[DFT (r2SCAN)] V₅C₂(201) slab [C2/m, no. 12]: WF = 4.67 eV
[DFT (r2SCAN)] Li2CdGeO4 [Pmn21]: ε(0) = 7.2
[Meep, on r²SCAN+rVV10] Sn₃In₂Sb₂ [Pnnm, no. 58]: dense-line contrast of the mask = 93.6 %, mask's best-focus shift between two pitches = 18.7 nm
[DFT (r2SCAN)] MoTa₄C₄ [I4/m, no. 87]: intermediate principal plasma energy normalized to the largest = 1, total solar absorptance of a smooth, flat surface = 43 %, luminous transmittance in daylight (10 nm film) = 21 %, plasmonic quality factor −ε_1/ε_2 at 633 nm = 0.00, R at 633 nm = 55 %, reflectance difference between polarizations at 633 nm = 6 points